bare Mo(110), reaction 2 SiC4H11O3* → Si2C4H13O6* + C4H9* at a full inhibitor layer of butyltrihydroxysilane (bound by Si(nBu)(OH)3 → SiC4H11O3* + ½ H2; 5.2 per nm²), 1.54 nm² cell / transition-state theory on rev-vdW-DF2//r2SCAN+rVV10 (remark: r2SCAN+rVV10 missed its lab check on layers' densities and losses; from a constrained structure, not a true saddle; with estimated vibrations) / Arrhenius activation energy for the forward reaction (250 °C) 2.39 eV / log10(k_f/s⁻¹) at 250 °C -9.5 / log10 of the forward rate per site in s⁻¹ at 250 °C, ignoring the reverse reaction -9.5
bare Pt(111), reaction C2H3O2* → CH3* + CO2 at a full inhibitor layer of acetic acid (bound by AcOH → C2H3O2* + ½ H2; 7.2 per nm²), 1.67 nm² cell / transition-state theory on r2SCAN+rVV10 (remark: this method missed its lab check on layers' densities and losses; a higher saddle may lie on the way) / Arrhenius activation energy for the forward reaction (250 °C) 2.46 eV / forward Arrhenius parameter lg(A/s⁻¹) at 250 °C 13.4 / log10(k_f/s⁻¹) at 250 °C -10.2 / base-10 logarithm of the reverse rate coefficient in s⁻¹ at 250 °C -9.2